DFT results

transition-state theory on r2SCAN+rVV10 predicts that the reaction Ru(acac)(CO)2* + H2 → RuH(CO)2* + Hacac on amorphous SiO2 with 4.1 OH per nm², carrying the product of O-H* + Ru(acac)2(CO)2 → O-Ru(acac)(CO)2* + Hacac (1.45 nm² cell, gas at 10 Pa) (remark: not checked against measurements; one patch of a glass that a learned potential made; the precursor's own reaction is doubtful; the slab has a lower form) has a Arrhenius activation energy of the reaction from the adsorbed state (250 °C) of 0.78 eV, a log10 of the prefactor of the reaction from the adsorbed state in s⁻¹ (250 °C) of 12.2, a log10 of the rate constant of the reaction from the adsorbed state in s⁻¹ (250 °C) of 4.7, a log10 of the reverse rate constant in s⁻¹ (250 °C) of 4.0, a Arrhenius activation energy of desorption of the gaseous product (250 °C) of 1.48 eV and a log10 of the prefactor of desorption of the gaseous product in s⁻¹ (250 °C) of 18.4.
transition-state theory on r2SCAN+rVV10 gives the reaction Hf(MeCp)2Me2 → C14H19Hf* + H* (by C-H scission; Hf(MeCp)2Me2 = dimethylbis(methylcyclopentadienyl)hafnium) on clean copper (111) surface (1.48 nm² cell, gas at 10 Pa) (remark: this method missed its lab check on sticking probabilities) a Arrhenius activation energy of the reaction from the adsorbed state (250 °C) of 1.12 eV, a log10 of the prefactor of the reaction from the adsorbed state in s⁻¹ (250 °C) of 12.7, a log10 of the rate constant of the reaction from the adsorbed state in s⁻¹ (250 °C) of 1.9, a log10 of the reverse rate constant in s⁻¹ (250 °C) of 4.8 and a log10 of the reaction probability per collision (250 °C) of -4.6.
transition-state theory on optB88-vdW//r2SCAN+rVV10 gives the reaction [C4H9S]* + MoO2Cl2 → Cl* + [C4H9S]MoO2Cl* at a full inhibitor layer of butanethiol (bound by BuSH → C4H9S* + ½ H2; 6.1 per nm²) on clean tungsten (110) surface (1.48 nm² cell, gas at 10 Pa) (remark: not checked against measurements; from a constrained structure, not a true saddle; the adsorbed precursor is ionized, so this holds only at about one per cell; the top may be a constrained point on the way into the layer; with estimated vibrations) a Arrhenius activation energy of the reaction from the adsorbed state (400 °C) of 2.62 eV and a log10 of the rate constant of the reaction from the adsorbed state in s⁻¹ (400 °C) of -7.6.
transition-state theory on r2SCAN+rVV10 gives the reaction [C3H3N2]* + HfCl4 → Cl* + [C3H3N2]HfCl3* at a full inhibitor layer of imidazole (bound by imidazole → C3H3N2* + ½ H2; 4.4 per nm²) on clean ruthenium (0001) surface (1.57 nm² cell, gas at 10 Pa) (remark: not checked against measurements; from a constrained structure, not a true saddle; the top may be a constrained point on the way into the layer; with estimated vibrations) a Arrhenius activation energy of the reaction from the adsorbed state (250 °C) of 1.47 eV, a log10 of the prefactor of the reaction from the adsorbed state in s⁻¹ (250 °C) of 13.1, a log10 of the rate constant of the reaction from the adsorbed state in s⁻¹ (250 °C) of -1.0, a log10 of the reverse rate constant in s⁻¹ (250 °C) of 0.3 and a log10 of the forward rate per site in s⁻¹, ignoring the reverse reaction (250 °C) of -1.0.
transition-state theory on ωB97M-V//r2SCAN+rVV10 predicts that the reaction Ru(tmm)(CO)3 → Ru(tmm)(CO)2* + CO (Ru(tmm)(CO)3 = tricarbonyl(trimethylenemethane)ruthenium) at a full inhibitor layer of aniline (bound by aniline → aniline*; 3.3 per nm²) on amorphous HfO2 with 6.7 F per nm² (1.19 nm² cell, gas at 10 Pa) (remark: not checked against measurements; from a constrained structure, not a true saddle; one patch of a glass that a learned potential made; the slab has a lower form; with estimated vibrations) has a Arrhenius activation energy of the reaction from the adsorbed state (250 °C) of 2.31 eV, a log10 of the rate constant of the reaction from the adsorbed state in s⁻¹ (250 °C) of -9.5, a log10 of the reverse rate constant in s⁻¹ (250 °C) of 6.2 and a log10 of the reaction probability per collision (250 °C) of -21.6.
transition-state theory on r2SCAN+rVV10 predicts that the reaction Ru(EtCp)* + H2 → RuH(EtCp)* + H* (with that H on an atom that held the fragment) on TiN(111), with a full layer of O in the places of the next N, and H on one O in three, carrying the product of O-H* + Ru(EtCp)2 → O-Ru(EtCp)* + EtCpH (0.93 nm² cell, gas at 10 Pa) (remark: not checked against measurements; the precursor's own reaction is doubtful; the reference surface relaxed to a lower form) has a Arrhenius activation energy of the reaction from the adsorbed state (250 °C) of 0.56 eV, a log10 of the prefactor of the reaction from the adsorbed state in s⁻¹ (250 °C) of 11.1, a log10 of the rate constant of the reaction from the adsorbed state in s⁻¹ (250 °C) of 5.7 and a log10 of the forward rate per site in s⁻¹, ignoring the reverse reaction (250 °C) of -1.6.
transition-state theory on HSE06-D3(BJ)//r2SCAN+rVV10 predicts that the reaction N-H* + Hf(NMe2)4 → N-Hf(NMe2)3* + HNMe2 (Hf(NMe2)4 = tetrakis(dimethylamido)hafnium) at a full inhibitor layer of phenol (bound by phenol → C6H5O* + H*; 1.7 per nm²) on non-crystalline Si3N4 with 4.3 surface NH2 and 4.3 surface NH per square nanometer (1.16 nm² cell, gas at 10 Pa) (remark: not checked against measurements; its edge-sharing tetrahedra may be unusually reactive; one patch of a glass that a learned potential made; the slab has a lower form; with estimated vibrations) has a Arrhenius activation energy of the reaction from the adsorbed state (250 °C) of 0.81 eV, a log10 of the rate constant of the reaction from the adsorbed state in s⁻¹ (250 °C) of 2.7, a log10 of the reverse rate constant in s⁻¹ (250 °C) of 10.8 and a log10 of the reaction probability per collision (250 °C) of -5.5.
transition-state theory on r2SCAN+rVV10 gives the reaction [C4H9O3P]H* + HfCl4 → [C4H9O3P]HfCl3* + HCl at a full inhibitor layer of butylphosphonic acid (bound by BuPO3H2 → PC4H10O3* + H*; 2.8 per nm²) on wurtzite CoO(0001) with 5.7 bridging OH per nm² (a model of cobalt's native oxide) (1.40 nm² cell, gas at 10 Pa) (remark: not checked against measurements; from a constrained structure, not a true saddle; the rate leaves out the wait in a deeper state, so may be far too fast; the top is only an upper limit; the top may be a constrained point on the way into the layer; with estimated vibrations) a Arrhenius activation energy of the reaction from the adsorbed state (250 °C) of 0.62 eV, a log10 of the prefactor of the reaction from the adsorbed state in s⁻¹ (250 °C) of 13.1 and a log10 of the reaction probability per collision (250 °C) of 0.0.